HSE06 on r²SCAN geometries run on amorphous In-Ga-Zn oxide (In:Ga:Zn = 3:2:1), In atom (neighbours O at 2.13, 2.14, 2.19 and 2.23 Å; H at 1.83 Å; nearest metal Ga at 2.96 Å; 1.83 Å from the defect) at an O vacancy holding one H (charge -1; as H on metal; the missing O was bonded to 2 In and 1 Ga; nearest metals Ga at 1.7 Å, In at 1.8 Å, In at 2.2 Å, Ga at 3.1 Å and Ga at 3.4 Å) (remark: such values missed their lab check, which had only other elements; a learned potential made the glass; it may ionize in a larger cell; metals trap two of the electrons, and in HSE06 such forms are almost never as stable as charge +1) finished: ¹¹⁵In C_Q = -177 MHz, quadrupole asymmetry parameter η = 0.86
r²SCAN+rVV10 run on Hf adatom on free-standing O-doped 1H-WSe2 monolayer (one upper-face Se replaced by O), initial adsorption site, atom arriving from below finished: Bader partial charge of hafnium = 0.94 e, Hirshfeld spin population of Hf, N↑ − N↓ = 2.15 μB, total spin moment of the cell = 4 μB, nearest-neighbor Hf–Se distance = 2.55 Å, nearest-neighbor Hf–W distance = 3.37 Å